{"formula": "CuAu-ordered GaAlAs2", "sg": "P-4m2", "xc": "r²SCAN", "calculated smallest direct band-gap energy Eg,dir [eV]": 1.54}
{"formula": "orthorhombic B1 Rh2", "sg": "Pnma, orthorhombic", "xc": "r²SCAN", "volumetric mass density [g cm⁻³]": 10.45, "E_hull (compound itself excluded from the hull) [meV per atom]": 83, "cohesive energy [eV per atom]": 5.92, "DOS at the Fermi level [per eV per atom]": 0.77}
{"formula": "Tm2GeO5", "sg": "Pnma", "xc": "r²SCAN", "G [GPa]": 86, "tensile modulus [GPa]": 220}
{"formula": "tetragonal Ag1 Cu1 Ge1 Te4 Zn1", "sg": "I-4, tetragonal", "xc": "an optimally tuned hybrid (PBE-based)", "optimally tuned αSR [%]": 30.3, "position variance ⟨r²⟩ − ⟨r⟩² of the tuning Wannier function [Å²]": 3.14}
{"formula": "rhombohedral C1 Ga1 Ti6", "sg": "R-3, rhombohedral", "xc": "GGA-PBEsol", "volume [Å³/atom]": 15.1}
{"formula": "orthorhombic B1 Fe1 W1", "sg": "Pnma, orthorhombic", "case": "(101) surface plane", "xc": "r²SCAN", "surface formation energy [J/m^2]": 3.24}
{"formula": "cubic Ga16 Hf6 Rh7", "sg": "Fm-3m, cubic", "xc": "r²SCAN", "specific surface energy of the easiest face in its most favourable termination [J/m^2]": 0.98, "WF of the most easily formed facet in its most stable termination [eV]": 4.36}
{"formula": "orthorhombic Li2 O3 Ta1", "sg": "Immm, orthorhombic", "xc": "r²SCAN", "elongation of the Wulff shape": 1.31, "equilibrium crystal shape (ECS) flatness": 1.035, "percentage of total facet area from the dominant form in the equilibrium morphology [%]": 32, "weighted surface energy of the Wulff shape [J/m^2]": 1.09, "E_f of a 5 nm nanoparticle [eV per atom]": -2.486, "ECS sphericity": 0.89}
{"formula": "cubic Al1 Pd3", "sg": "Pm-3m, cubic", "xc": "r²SCAN", "E_form [eV per atom]": -0.60}
{"formula": "tetragonal O4 Ra2 V1", "sg": "I4/mmm, tetragonal", "case": "(001) surface plane", "xc": "r2SCAN+U", "adsorption energy of atomic hydrogen on a surface anion [eV]": -0.03}
{"formula": "rhombohedral Bi3 Ni2", "sg": "R-3c, rhombohedral", "xc": "r²SCAN", "G [GPa]": 35, "tensile modulus [GPa]": 92}
{"formula": "tetragonal Ge1 Ti3", "sg": "I-4, tetragonal", "xc": "r²SCAN", "remark": "the magnetic order is undecided", "highest magnetic moment on any atom [μB]": 0.39, "saturation magnetization [T]": 0.00, "absolute value of the spin polarization at EF [%]": 0.00, "energy gain of the FM state over the most stable alternative spin configuration [meV per magnetic atom]": -3}
{"formula": "tetragonal Cu5 Sn7", "sg": "I4mm, tetragonal", "xc": "r2SCAN+rVV10", "remark": "with most of the surface rearranged", "elongation of the Wulff shape": 1, "equilibrium crystal shape (ECS) flatness": 1.05, "weighted surface energy of the Wulff shape [J/m^2]": 0.655, "E_f of a 5 nm nanoparticle [eV per atom]": 0.225, "ECS sphericity": 0.98}
{"formula": "monoclinic Bi1 In1 O4", "sg": "P2/c, monoclinic", "xc": "the study of doping limits (r2SCAN, against HSE06's band edges)", "n-type doping limit below the CBM [eV]": -1.63, "p-type doping limit relative to the valence band maximum [eV]": 1.71}
{"formula": "tetragonal Cd2 Pm1 Sn1", "sg": "P4/mmm, tetragonal", "xc": "r²SCAN", "volume [Å³/atom]": 24.8}
{"formula": "tetragonal Ag1 Al1 Hg2 S4", "sg": "I-42m, tetragonal", "case": "(110) surface plane, slab: large", "xc": "the study of adsorption in HSE06 (starting from r2SCAN's structures)", "HSE06 ΔE_ads(H) [eV]": 0.41}
{"formula": "hexagonal Al3 Hf2 Ta2", "sg": "P6/mmm, hexagonal", "xc": "r²SCAN", "magnetic moment [μB per atom]": 0.00}
{"formula": "tetragonal Fe11 Os5", "sg": "P4/mmm, tetragonal", "xc": "r²SCAN", "G [GPa]": 119, "tensile modulus [GPa]": 305}
{"formula": "trigonal O1 Sc6", "sg": "P-31m, trigonal", "xc": "r²SCAN", "E_form [eV per atom]": -0.90}
{"formula": "monoclinic As1 Cd1 Pb1 Sb1", "sg": "Cc, monoclinic", "xc": "r2SCAN+rVV10", "volumetric mass density [g cm⁻³]": 6.57, "E_hull (compound itself excluded from the hull) [meV per atom]": 129, "cohesive energy [eV per atom]": 2.56, "DOS at the Fermi level [per eV per atom]": 0.03}
{"formula": "tetragonal ordered ZnTe0.8Se0.2", "sg": "I-4, tetragonal", "xc": "HSE", "calculated bandgap energy [eV]": 2.29}
{"formula": "tetragonal Ga2 Ge1 Se1", "sg": "I-42d, tetragonal", "case": "neutral Ga vacancy (V_Ga)", "xc": "r2SCAN+rVV10", "change in total supercell magnetisation on introducing a vacancy [μB]": 0.00}
{"formula": "Ag2Te3S", "sg": "Cc", "xc": "HSE", "calculated smallest direct band-gap energy Eg,dir [eV]": 1.73, "calculated band gap in the presence of spin-orbit coupling [eV]": 1.45, "volumetric mass density [g cm⁻³]": 5.77, "E_hull (compound itself excluded from the hull) [meV per atom]": 28}
{"formula": "tetragonal F10 K4 Zn3", "sg": "I4/mmm, tetragonal", "xc": "r2SCAN+rVV10", "bulk modulus B0 [GPa]": 72}